Calculated properties

Calculations on a Zn atom (bonded to 3 O; 2.12 Å from the defect) at an O vacancy (charge 0; the missing O was bonded to 2 In and 2 Zn; nearest metals In at 1.4 Å, Zn at 2.1 Å, In at 2.7 Å, Zn at 3.2 Å and Zn at 3.3 Å) in amorphous indium-zinc oxide (1:3 In:Zn) with r2SCAN (remark: such values missed their lab check; a learned potential made the glass; includes a lasting rearrangement of the glass) yield a zinc-67 quadrupolar coupling C_Q of -15.0 MHz and an asymmetry parameter η of the electric field gradient tensor of 0.04.
Calculations on the reaction 1/2 F2(g) → F(surface) on F-covered Al(110) at a coverage of 13.3 F atoms/nm², starting from the clean surface (0.90 nm² surface cell) with RPBE//r2SCAN+rVV10 (remark: r2SCAN+rVV10 missed its lab check; a rebuilt layer, which a real surface needn't reach) yield an avg. reaction energy, zero to current coverage of -4.25 eV and an average reaction energy from 8.9 per nm² to this coverage of -4.24 eV.